With r²SCAN, we obtain for CrGa2Sb2 (Ibam) a Cr 3d partial density of states at the Fermi level per eV per Cr atom of 0.17, a Ga 4s partial density of states at the Fermi level per eV per Ga atom of 0.012, a Ga 4p partial density of states at the Fermi level per eV per Ga atom of 0.042, a Sb 5s partial density of states at the Fermi level per eV per Sb atom of 0.007 and a Sb 5p partial density of states at the Fermi level per eV per Sb atom of 0.088.
With r²SCAN, we obtain for Ba2RhZn3Sn4 (P-4m2) a Ba 5d partial density of states at the Fermi level per eV per Ba atom of 0.57, a Rh 4d partial density of states at the Fermi level per eV per Rh atom of 1.06, a Zn 3d partial density of states at the Fermi level per eV per Zn atom of 0.012, a Sn 5s partial density of states at the Fermi level per eV per Sn atom of 0.073 and a Sn 5p partial density of states at the Fermi level per eV per Sn atom of 0.54.
Calculations on CaPt2Ge (Cmcm) with r²SCAN yield a Ca 3d partial density of states at the Fermi level per eV per Ca atom of 0.31, a Pt 5d partial density of states at the Fermi level per eV per Pt atom of 0.24, a Ge 4s partial density of states at the Fermi level per eV per Ge atom of 0.069 and a Ge 4p partial density of states at the Fermi level per eV per Ge atom of 0.47.
With r²SCAN+rVV10, we obtain for PuSbTe (P4/nmm) a Pu 6d partial density of states at the Fermi level per eV per Pu atom of 0.041, a Pu 5f partial density of states at the Fermi level per eV per Pu atom of 0.24, a Sb 5s partial density of states at the Fermi level per eV per Sb atom of 0.021, a Sb 5p partial density of states at the Fermi level per eV per Sb atom of 0.15, a Te 5s partial density of states at the Fermi level per eV per Te atom of 0.001 and a Te 5p partial density of states at the Fermi level per eV per Te atom of 0.045.
With r²SCAN, we obtain for SrSc2Pt3 (P4/mmm) a Sr 4d partial density of states at the Fermi level per eV per Sr atom of 0.56, a Sc 3d partial density of states at the Fermi level per eV per Sc atom of 0.57 and a Pt 5d partial density of states at the Fermi level per eV per Pt atom of 0.17.
With r²SCAN, we obtain for Mg5Ag (Cm) an Ag 4d partial density of states at the Fermi level per eV per Ag atom of 0.023.
Calculations on Ca2Pd3Si5 (Ibam) with r²SCAN yield a Ca 3d partial density of states at the Fermi level per eV per Ca atom of 0.26, a Pd 4d partial density of states at the Fermi level per eV per Pd atom of 0.16 and a Si 3p partial density of states at the Fermi level per eV per Si atom of 0.31.
Calculations on CaLaAg4 (F-43m) with r²SCAN yield a Ca 3d partial density of states at the Fermi level per eV per Ca atom of 0.45, a La 5d partial density of states at the Fermi level per eV per La atom of 1.33, a La 4f partial density of states at the Fermi level per eV per La atom of 0.17 and an Ag 4d partial density of states at the Fermi level per eV per Ag atom of 0.059.
Calculations on ScPdZn (P-62m) with r²SCAN yield a Sc 3d partial density of states at the Fermi level per eV per Sc atom of 1.30, a Pd 4d partial density of states at the Fermi level per eV per Pd atom of 0.15 and a Zn 3d partial density of states at the Fermi level per eV per Zn atom of 0.010.
With r²SCAN, we obtain for Ni3Pt2Cu (C2/m) a Ni 3d partial density of states at the Fermi level per eV per Ni atom of 1.29, a Pt 5d partial density of states at the Fermi level per eV per Pt atom of 0.66 and a Cu 3d partial density of states at the Fermi level per eV per Cu atom of 0.26.
With r²SCAN+rVV10, we obtain for Ba6Bi2ON (Fm-3m) a Ba 5d partial density of states at the Fermi level per eV per Ba atom of 0.52, a Bi 6s partial density of states at the Fermi level per eV per Bi atom of 0.009, a Bi 6p partial density of states at the Fermi level per eV per Bi atom of 0.053, an O 2p partial density of states at the Fermi level per eV per O atom of 0.009 and a N 2p partial density of states at the Fermi level per eV per N atom of 0.011.
With r²SCAN, we obtain for Y2AlSn2 (P4/mbm) an Y 4d partial density of states at the Fermi level per eV per Y atom of 0.62, an Al 3p partial density of states at the Fermi level per eV per Al atom of 0.19, a Sn 5s partial density of states at the Fermi level per eV per Sn atom of 0.076 and a Sn 5p partial density of states at the Fermi level per eV per Sn atom of 0.28.
With r²SCAN, we obtain for URu4B4 (I41/acd) a U 6d partial density of states at the Fermi level per eV per U atom of 0.022, a U 5f partial density of states at the Fermi level per eV per U atom of 0.23, a Ru 4d partial density of states at the Fermi level per eV per Ru atom of 0.046 and a B 2p partial density of states at the Fermi level per eV per B atom of 0.014.
Calculations on Ni3CoSe6 (R3) with r²SCAN yield a Ni 3d partial density of states at the Fermi level per eV per Ni atom of 0.57, a Co 3d partial density of states at the Fermi level per eV per Co atom of 0.54 and a Se 4p partial density of states at the Fermi level per eV per Se atom of 0.42.
Calculations on ScMg2Sn3 (Cmmm) with r²SCAN yield a Sc 3d partial density of states at the Fermi level per eV per Sc atom of 0.76, a Sn 5s partial density of states at the Fermi level per eV per Sn atom of 0.080 and a Sn 5p partial density of states at the Fermi level per eV per Sn atom of 0.36.
Calculations on Sc3Mg (Immm) with r²SCAN yield a Sc 3d partial density of states at the Fermi level per eV per Sc atom of 1.00.